* NiAgSi4 in P4/mmm, #123: GGA-PBEsol density of states within about 0.2 eV of the Fermi energy 0.365 states/eV per atom
* Nb3CN in R3m, #160, on the lattice of Zr3CN: GGA-PBEsol density of states within about 0.2 eV of the Fermi energy 0.695 states/eV per atom, isotropically averaged Drude plasma energy 4.758 eV, intraband plasma energy for polarisation parallel to the basal plane 4.608 eV, ω_p ∥ c 5.044 eV, directionally averaged resistivity–mean free path product 9.126 10⁻¹⁶ Ω m², basal-plane resistivity scaling figure of merit (ρ_0λ) 9.578 10⁻¹⁶ Ω m²
* MoGaAs in I4mm, #107, +0.8% biaxial strain in the (110) plane: PW91 density of states within about 0.2 eV of the Fermi energy 0.226 states/eV per atom, Fermi-surface average of v_F 3.579 10⁵ m/s
* ThSbS in P4/nmm, #129, on the lattice of ThSbSe: r²SCAN+SOC (remark: doubtful) density of states within about 0.2 eV of the Fermi energy 0.431 states/eV per atom
* TiSTe in P-6m2, #187: LDA density of states within about 0.2 eV of the Fermi energy 0.825 states/eV per atom, largest local magnetic moment (spin contribution) 0.042 μ_B
* NaLaBi in I4/mmm: LAK density of states within about 0.2 eV of the Fermi energy 0.475 states/eV per atom
* CuAl2 in Fm-3m, #225, on the lattice of PtAl2: PW91 density of states within about 0.2 eV of the Fermi energy 0.313 states/eV per atom, Fermi-surface average of v_F 10.87 10⁵ m/s
* linzhiite (FeSi2): GGA-PBEsol density of states within about 0.2 eV of the Fermi energy 0.359 states/eV per atom, Fermi-surface average of v_F 2.350 10⁵ m/s
* β-tin Ge: GFN1-xTB (tight binding) density of states within about 0.2 eV of the Fermi energy 0.407 states/eV per atom, Fermi-surface average of v_F 12.68 10⁵ m/s
* W2IrPt in Pmm2, #25, +1% uniaxial strain along [010]: GGA-PBEsol density of states within about 0.2 eV of the Fermi energy 0.479 states/eV per atom, Fermi-surface average of v_F 5.493 10⁵ m/s, strain energy E_s 2.610 meV atom⁻¹, uniaxial tensile stress (negative in compression) 5.686 GPa
* hexagonal NbB2: TPSS density of states within about 0.2 eV of the Fermi energy 0.340 states/eV per atom, Fermi-surface average of v_F 8.293 10⁵ m/s
* Hf2CoNi2Si4 in Imm2, #44, at 10 GPa: GGA-PBE density of states within about 0.2 eV of the Fermi energy 0.456 states/eV per atom
* Hf2MoN3 in Immm, #71, at 12 GPa: LDA density of states within about 0.2 eV of the Fermi energy 0.357 states/eV per atom
* B27 TiSi, +1.5% biaxial strain in the (001) plane: GGA-PBE density of states within about 0.2 eV of the Fermi energy 0.317 states/eV per atom, strain energy E_s 5.449 meV atom⁻¹, direction-averaged in-plane stress σ_ip (positive for tension) 4.420 GPa
* SnGe3 in P3m1, #156: PBEsol+SOC density of states within about 0.2 eV of the Fermi energy 0.092 states/eV per atom
* Co3Pd in P-6m2, #187: revPBE density of states within about 0.2 eV of the Fermi energy 0.959 states/eV per atom, Fermi-surface average of v_F 3.032 10⁵ m/s, spin polarisation of the electronic states near the Fermi level -67.85 %, largest local magnetic moment (spin contribution) 1.799 μ_B
* HfTi3Si3Ge in Pm, +3.6% biaxial strain in the (010) plane: GGA-PBE density of states within about 0.2 eV of the Fermi energy 0.374 states/eV per atom, strain energy E_s 29.16 meV atom⁻¹, direction-averaged in-plane stress σ_ip (positive for tension) 7.760 GPa
* cubic Laves phase NbCr2, +1% biaxial strain in the (111) plane: GGA-PBEsol density of states within about 0.2 eV of the Fermi energy 1.080 states/eV per atom, strain energy E_s 2.683 meV atom⁻¹, direction-averaged in-plane stress σ_ip (positive for tension) 3.208 GPa
* MnFeTe2, 2D sheet, +2% uniaxial strain in its plane, at right angles to a shortest lattice vector, other dimensions held: GGA-PBE density of states within about 0.2 eV of the Fermi energy 0.638 states/eV per atom, spin polarisation of the electronic states near the Fermi level 51.18 %, largest local magnetic moment (spin contribution) 2.035 μ_B
* MoVP2Br2 in P-6m2, on the lattice of MoVP2Cl2: LAK density of states within about 0.2 eV of the Fermi energy 0.864 states/eV per atom
* IrPtO4 in P-3m1, #164, -0.8% biaxial strain in the (0001) plane: r²SCAN+rVV10 density of states within about 0.2 eV of the Fermi energy 0.425 states/eV per atom, strain energy E_s 2.183 meV atom⁻¹, direction-averaged in-plane stress σ_ip (positive for tension) -3.864 GPa
* ZrTiSe4, 2D sheet: GGA-PBEsol (remark: doubtful) density of states within about 0.2 eV of the Fermi energy 0.174 states/eV per atom
* hexagonal close-packed Zn: rev-vdW-DF2 density of states within about 0.2 eV of the Fermi energy 0.195 states/eV per atom, Fermi-surface average of v_F 14.05 10⁵ m/s, isotropically averaged Drude plasma energy 9.133 eV, intraband plasma energy for polarisation parallel to the basal plane 8.561 eV, ω_p ∥ c 10.18 eV, directionally averaged resistivity–mean free path product 9.263 10⁻¹⁶ Ω m² [measured: plasma energy 10 eV]
* In2Cu in Fm-3m, #225, +1.6% uniaxial strain along [001]: GGA-PBEsol density of states within about 0.2 eV of the Fermi energy 0.342 states/eV per atom, Fermi-surface average of v_F 12.64 10⁵ m/s, strain energy E_s 1.819 meV atom⁻¹, uniaxial tensile stress (negative in compression) 1.554 GPa